Calculated properties

Within r2SCAN, a (121) slab of orthorhombic SmVB₄ (Pbam) is found to have an E_surf of 2.7 J/m2.
Within r2SCAN, trigonal V₆O₂N (P3̄1m) is found to have a magnetic moment of 0.0 μB per atom.
Within r2SCAN, LuTaO4 (I41/a) is found to have a magnetic moment of 0.0 μB per atom.
Within r2SCAN+rVV10, hexagonal AcSBr (P6₃mc) is found to have a cell volume per atom of 32 Å³ per atom.
Within DD-r2SCANH with spin-orbit coupling, orthorhombic K₄MgCdO₄ (I222) is found to have a difference between the lowest direct and fundamental band gaps (E_dir − E_g) in DD-r2SCANH of 0.11 eV.
AlN grown in a hydrogen ambient (10^−6.5 bar, 1400 °C, anion share 0.77) with Mg at a doping level of 10^16 cm⁻³ was studied in VASP (PBEsol with hybrid band edges) (remark: hydrogen from H2 or its compound with the anion, whichever gives it the lower chemical potential), where its acceptor level E_A equals 1.22 eV.
Within r2SCAN, Ba(OH)Br (Pnma) is found to have a r2SCAN electronic dielectric constant of 3.07.
Within r2SCAN, tetragonal ThCuAsO (P4/nmm) is found to have a cell volume per atom of 17 Å³ per atom.